First-principles data

1. Nb, Ce substitutional, 1 of 32 replaced: PBEsol electronic DOS in a window of about ±0.4 eV centered on the Fermi energy 1.372 states/eV per atom
2. Hf1 Zn4 Zr1 in F-43m, cubic, neutral Zn antisite on the Zr site, 24-site supercell: r2SCAN electronic DOS in a window of about ±0.4 eV centered on the Fermi energy 0.705 states/eV per atom
3. Al1 As3 In5 Sb3 in Amm2, orthorhombic: r2SCAN electronic DOS in a window of about ±0.4 eV centered on the Fermi energy 0.385 states/eV per atom
4. Ca2 In1 Zn7 in P-4m2, tetragonal: r2SCAN+SOC electronic DOS in a window of about ±0.4 eV centered on the Fermi energy 0.415 states/eV per atom
5. ScZrCoZn in F-43m: PBEsol electronic DOS in a window of about ±0.4 eV centered on the Fermi energy 0.811 states/eV per atom, Voigt–Reuss–Hill shear modulus 37.69 GPa, isotropic Young's modulus in the Voigt–Reuss–Hill (VRH) scheme 102.6 GPa, second-order elastic constant C<sub>11</sub> 180.2 GPa, second-order elastic constant C<sub>12</sub> 95.35 GPa, second-order elastic constant C<sub>44</sub> 34.83 GPa
6. Mg4 Pt5 Y1 in P4/mmm, tetragonal, neutral missing Pt atom (site 1 of 3), 40-site supercell: r2SCAN+SOC electronic DOS in a window of about ±0.4 eV centered on the Fermi energy 0.320 states/eV per atom
7. Ta5Sb4 in I4/m: r2SCAN-L electronic DOS in a window of about ±0.4 eV centered on the Fermi energy 0.403 states/eV per atom
8. Mo1 Pd12 in Im-3, cubic: r2SCAN+SOC electronic DOS in a window of about ±0.4 eV centered on the Fermi energy 1.104 states/eV per atom
9. Al3 Au4 Sr2 Zn1 in P-4m2, tetragonal, Ag dopant on an Au site (site 2 of 3), with 12.5% silver: r2SCAN electronic DOS in a window of about ±0.4 eV centered on the Fermi energy 0.486 states/eV per atom
10. AgCu2Zn3 in P4/mmm, neutral Ag-on-Zn antisite (14-fold site), 24-atom cell: PBEsol (remark: doubtful) electronic DOS in a window of about ±0.4 eV centered on the Fermi energy 0.246 states/eV per atom
11. Bi3 In3 Zr10 in P-62m, hexagonal, neutral missing Zr atom (8-fold site), 32-site supercell: HSE06 electronic DOS in a window of about ±0.4 eV centered on the Fermi energy 0.495 states/eV per atom
12. Al4 Ir1 Ni2 Ru1 in R-3m, rhombohedral: LDA electronic DOS in a window of about ±0.4 eV centered on the Fermi energy 0.473 states/eV per atom
13. Na1 Se8 Ti5 in C2/m, monoclinic, neutral missing Se atom (site 3 of 4), 28-site supercell: LDA electronic DOS in a window of about ±0.4 eV centered on the Fermi energy 0.849 states/eV per atom
14. Al7 La3 Mg2 in R-3m, rhombohedral, neutral missing La atom (20-fold site), 48-site supercell: LDA electronic DOS in a window of about ±0.4 eV centered on the Fermi energy 0.381 states/eV per atom
15. Ga9 Sc2 Ti1 in P4/mmm, tetragonal: AM05 electronic DOS in a window of about ±0.4 eV centered on the Fermi energy 0.410 states/eV per atom
16. Ba2ScPbO6 in Fm-3m, neutral Ba vacancy, 30-atom cell: PBEsol electronic DOS in a window of about ±0.4 eV centered on the Fermi energy 0.891 states/eV per atom
17. Al1 V7 in Cmmm, orthorhombic: LDA electronic DOS in a window of about ±0.4 eV centered on the Fermi energy 1.237 states/eV per atom
18. Hf1 N6 Nb1 Ti4 in P4mm, tetragonal, Zr dopant on a Hf site, 1 of 4 replaced: HSE03 electronic DOS in a window of about ±0.4 eV centered on the Fermi energy 0.341 states/eV per atom
19. Ba4SrGaAl5 in P-6m2: TM electronic DOS in a window of about ±0.4 eV centered on the Fermi energy 0.663 states/eV per atom
20. Ga2 Mg5 Rh4 in P-1, triclinic, neutral missing Rh atom (11-fold site), 33-site supercell: HSE06 electronic DOS in a window of about ±0.4 eV centered on the Fermi energy 0.231 states/eV per atom
21. PdTe2 in Pnma: rev-vdW-DF2 electronic DOS in a window of about ±0.4 eV centered on the Fermi energy 0.455 states/eV per atom
22. Fe6Ga2B in P31m, Cd substituting for Ga, 1 in 6: r2SCAN+rVV10 electronic DOS in a window of about ±0.4 eV centered on the Fermi energy 0.471 states/eV per atom, spin polarisation of the electronic states near the Fermi level -54.86 %, total spin magnetic moment of the cell 45.78 μB, highest spin moment of any atom 2.800 μB
23. C4 Cr1 Hf1 Ti2 in P-1, triclinic, O dopant on a C site (next to 2 Cr, 1 Hf and 3 Ti), 1 of 16 replaced: r2SCAN electronic DOS in a window of about ±0.4 eV centered on the Fermi energy 0.265 states/eV per atom, spin polarisation of the electronic states near the Fermi level 45.90 %, total spin magnetic moment of the cell 8.246 μB, highest spin moment of any atom 2.099 μB
24. Y3ScGe8 in C222: r2SCAN+SOC electronic DOS in a window of about ±0.4 eV centered on the Fermi energy 0.358 states/eV per atom
25. NbIr2Co in P4/mmm, Fe substituting for Co, 1 in 8: vdW-DF-C09 electronic DOS in a window of about ±0.4 eV centered on the Fermi energy 0.696 states/eV per atom
26. Mg2Au in Pnma, neutral Mg-on-Au antisite, 24-atom cell: HSE06 electronic DOS in a window of about ±0.4 eV centered on the Fermi energy 0.298 states/eV per atom
27. Hf1 Mo1 N3 Zr1 in P-6m2, hexagonal, Ti dopant on a Zr site (site 1 of 2), 1 of 8 replaced: HSE06 electronic DOS in a window of about ±0.4 eV centered on the Fermi energy 0.416 states/eV per atom
28. TiMo3Se8 in P-6m2: LDA electronic DOS in a window of about ±0.4 eV centered on the Fermi energy 0.187 states/eV per atom
29. Ba2Ag4InSn3 in C222, Ge substituting for Sn (5-fold site), 1 in 9: HSE06 electronic DOS in a window of about ±0.4 eV centered on the Fermi energy 0.440 states/eV per atom
30. As1 K1 Rb2 in Cmcm, orthorhombic: PBEsol electronic DOS in a window of about ±0.4 eV centered on the Fermi energy 0.789 states/eV per atom
31. Cu2 Ni1 Pt1 in I4/mmm, tetragonal, neutral missing Cu atom, 32-site supercell: HISS (remark: doubtful: the cells may be in different spin or electronic states, so their differences needn't come from the stated change) electronic DOS in a window of about ±0.4 eV centered on the Fermi energy 0.246 states/eV per atom
32. C2 Ga1 Ge1 Ta4 in P-6m2, hexagonal, Zr dopant on a Ta site (site 2 of 2), 1 of 16 replaced: HSE06 electronic DOS in a window of about ±0.4 eV centered on the Fermi energy 0.331 states/eV per atom